Calculated properties

* ZnInGaO4 (R3m), Be on Zn's site, ordered model, neutral, 1e20 defects/cm³, averaged over directions: PBEsol (partly with r²SCAN force constants) + T-matrix and Boltzmann transport (remark: the same calculation in r2SCAN missed its lab check; the real, disordered material conducts heat much less well) κph at T = 200 K 35.0 W/(m K), κph at T = 400 K 15.0 W/(m K), κph at T = 600 K 9.53 W/(m K)
* pristine NiAl (110) facet, surface Al atom (bonded to 6 Ni and 2 Al, and to O of the adsorbate; 0.2 Å above the adsorbate-free surface's top heavy atom) beside intact adsorbed hexafluoroacetylacetone (enol), adsorbate coverage of 1.08 per nm²: RPBE ΔSCF on r²SCAN+rVV10 geometries (remark: its lab check passed, but had no case like this; its calibration, in a metal, may not carry over) Al 2p3/2 XPS peak position on a Fermi-referenced binding-energy scale calibrated with one measured line 72.90 eV
* diamond cubic silicon (#227), carbon-germanium pair (C_i–Ge_Si), charge -1, spin 1/2, about Cs symmetry, nucleus: Ge with 4 Si at 2.41 to 2.47 Å, part of the defect, 3.97 Å from the atom with the most spin: DD-PBE0 on HSE06 geometries site spin magnetisation (Voronoi-cell integration) 0.003 electrons
* free-standing Hf0.5Zr0.5O2 slab (parent phase: polar orthorhombic Pca21, orientation: (011), cation layers: 12), polar axis along c, alternating Hf and Zr planes, 3 H2O adsorbed on each surface and 1 H⁺ transferred from the positive to the negative surface per 37 Å² cell: one-shot HSE06 on r²SCAN+rVV10 orbitals and geometries (remark: not checked against measurements; rough, as the bare film leaves this phase) reaction energy ΔE_rxn for H2O uptake (per cell, bare-film reference, negative if downhill) -6.554 eV
* β-silicon carbide, vacant silicon site (Va_Si), total magnetic moment 1 μB for q = +1 and 0 μB for q = 0: HISS (remark: the same atoms are lower as another defect; may be a broken-symmetry spin state; the spin is unsure; from an extrapolated curve; such barriers missed their lab check, and real ones can be far lower) Marcus-theory energy barrier to hole capture, initial charge 0 0.05 eV
* Al-for-Ru substitution at the Σ7 (321)[-111] STGB of CsCl-type RuAl, substituting on the most open Ru site, one antisite atom per 1.00 nm²: DFT-r2SCAN (remark: not checked against measurements) segregation energy relative to a substitutional site in bulk RuAl (negative = favorable segregation) -0.03 eV
* the gas-phase insertion SiH2I2 + SiCl2 → SiHCl2SiHI2: transition-state theory with Eckart tunneling on CCSD(T)//ωB97X-D3(BJ) (remark: the same calculation in ωB97M-V missed its lab check on rates; may be far slower at low pressure; its basis overbinds saddles with such heavy atoms, so the barrier is probably too low) log₁₀ of the second-order rate constant (cm³ molecule⁻¹ s⁻¹) in the infinite-pressure limit at 100 °C -24.4, log₁₀ of the second-order rate constant (cm³ molecule⁻¹ s⁻¹) in the infinite-pressure limit at 200 °C -22.4, log₁₀ of the second-order rate constant (cm³ molecule⁻¹ s⁻¹) in the infinite-pressure limit at 300 °C -21.2, log₁₀ of the second-order rate constant (cm³ molecule⁻¹ s⁻¹) in the infinite-pressure limit at 400 °C -20.2
* elementary step C2H5* + O* → C2H4* + OH* on W(110): rev-vdW-DF2 (remark: this method missed its lab check) activation barrier from reactants adsorbed at infinite separation 1.29 eV
* clean Si(001)-2×1, neutral In atom on Si's site, 2.36 nm² cell: HSE06-D3(BJ)//r²SCAN+rVV10 (remark: r2SCAN+rVV10 missed its lab check; includes a rearrangement of the surface; its electronic state is in doubt; may include the trapping of the dopant's carrier) energy change on moving the atom from the ninth to the fourth layer, beneath a dimer row -0.71 eV
* amorphous SiO2 with 4.1 OH/nm², reaction Ru(tmm)(CO)3 → Ru(tmm)(CO)2* + CO (Ru(tmm)(CO)3 = tricarbonyl(trimethylenemethane)ruthenium) at a full inhibitor layer of benzotriazole (bound by benzotriazole + OH* → C6H4N3* + H2O; 2.1 per nm²), slab cell with a surface area of 1.45 nm²: optB88-vdW//r²SCAN+rVV10 (remark: not checked against measurements; one patch of a glass that a learned potential made; the slab has a lower form) energy of the adsorbed products relative to the separated reactants 0.73 eV, reaction energy between isolated reactants and isolated products 1.03 eV
* amorphous AlN, reaction Al-N + H2 → Al-H + H-N of one molecule with one Al-N bond, at one 1.97 Å bond picked as typical, with the attacked Al bonded to 4 N, and the leaving N to 4 Al at angles of 89°, 107° and 112° to the bond: rev-vdW-DF2 on r²SCAN+rVV10 geometries (remark: not checked against measurements; a learned potential made the glass; the search is unsure in glasses with a metal) ΔE(free molecule + empty glass → pre-reaction complex) 1.28 eV
* a free-standing (101) film of 8 cation layers cut from polar orthorhombic (Pca21) ZrO2, polar axis c, at -1.5% biaxial strain, with 1 × (OH⁻ added on the positive face and H⁺ added on the negative face) per 36 Å² cell: r²SCAN+rVV10 (remark: the same calculation in HSE06 missed its lab check; sensitive to the arrangement of H; the k-mesh can miss a band edge) bulk-referenced IP on the positive side of the polarization 6.26 eV, E_vac − E_VBM(bulk) at the negative polar surface 6.29 eV
* zinc-blende InP (F-43m), vacancy of In next to a vacancy of P, charge -1, spin 1/2, about C3v symmetry, nucleus: In with 3 P at 2.53 to 2.54 Å, with the most spin, mean of 3 alike: PBEsol on HSE06 geometries (remark: this charge is never the stable one; the isotropic part lacks core polarization) ¹¹⁵In isotropic hyperfine constant 285 MHz, axial hyperfine parameter b for indium-115 (with A∥ = a + 2b) 50.7 MHz
* elementary step C2H5* + O* → CH3CH* + OH* on Ru(10-15): harmonic transition-state theory on rev-vdW-DF2 (remark: this method missed its lab check on barriers) common logarithm of the rate constant of the forward reaction in s⁻¹ per site, at 200 °C and unit coverages -2.4, common logarithm of the rate constant of the forward reaction in s⁻¹ per site, at 300 °C and unit coverages 0.3, common logarithm of the rate constant of the forward reaction in s⁻¹ per site, at 400 °C and unit coverages 2.2, base-10 logarithm of the per-site reverse rate constant in s⁻¹ at 300 °C and unit coverages 1.1
* a-Si3N4 with 4.3 NH2/nm² and 4.3 NH/nm², reaction [C5H7O2]* + Ru(EtCp)2 → EtCp* + [C5H7O2]Ru(EtCp) (Ru(EtCp)2 = bis(ethylcyclopentadienyl)ruthenium) at a full inhibitor layer of acetylacetone (enol) (bound by Hacac + NH2* → C5H7O2* + NH3; 3.4 per nm²), less one molecule per cell,, surface cell area 1.16 nm², p = 10 Pa: transition-state theory on optB88-vdW//r²SCAN+rVV10 (remark: not checked against measurements; from a constrained structure, not a true saddle; its edge-sharing tetrahedra may be unusually reactive; one patch of a glass that a learned potential made; the final products' energy is unknown; the slab has a lower form; with estimated vibrations) log10 of the net turnover frequency in s⁻¹ at 150 °C, neglecting competing reactions -65.2, log10 of the net turnover frequency in s⁻¹ at 250 °C, neglecting competing reactions -53.1, log10 of the net turnover frequency in s⁻¹ at 350 °C, neglecting competing reactions -44.8
* transfer of one hydrogen atom from adsorbed CH3OH to the Mo/N-terminated β-Mo2N(001) surface to leave adsorbed CH3O: r²SCAN+rVV10//rev-vdW-DF2 (remark: not checked against measurements) reaction energy at infinite separation of the adsorbed species -0.76 eV